At the r2SCAN+U level, Mn<sub>3</sub>O<sub>2</sub>F<sub>4</sub> [Pmn2<sub>1</sub>] shows an electron effective mass of 1.40 m_e.

At the DFT (r2SCAN) level, Nd<sub>3</sub>Si<sub>2</sub>S<sub>8</sub>Br [C2/c] shows an electron effective mass of 1.70 m_e.

At the r2SCAN+rVV10 level, C<sub>4</sub>H<sub>8</sub>AgNO<sub>4</sub>S<sub>2</sub> [P2<sub>1</sub>/c] shows an electron effective mass of 25.00 m_e.

According to r2SCAN+rVV10, CuCd<sub>3</sub>Cl<sub>8</sub> [C2/m] has an electron effective mass of 7.20 m_e.

At the DFT (r2SCAN) level, Lu<sub>6</sub>Ge<sub>4</sub>O<sub>17</sub> [P2/c] shows an electron effective mass of 0.43 m_e.

At the r2SCAN+rVV10 level, Cs2NbNiS4 [Fddd] shows an electron effective mass of 16.00 m_e.

At the r2SCAN+U level, NiCoFeO<sub>4</sub> [Imma] shows an electron effective mass of 6.10 m_e.

At the DFT (r2SCAN) level, IrPTe [P213] shows an electron effective mass of 0.74 m_e.

According to r2SCAN+rVV10, TlCd3Cl7 [C2/m] has an electron effective mass of 0.65 m_e.

According to r2SCAN+rVV10, Ba<sub>2</sub>CaGa<sub>2</sub>P<sub>4</sub> [C2/m] has an electron effective mass of 0.33 m_e.

According to DFT (r2SCAN), NaLi<sub>6</sub>IrO<sub>6</sub> [C2/m] has an electron effective mass of 11.00 m_e.

At the r2SCAN+rVV10 level, Cr<sub>2</sub>S<sub>2</sub>BrCl [Pmm2] shows an electron effective mass of 0.63 m_e.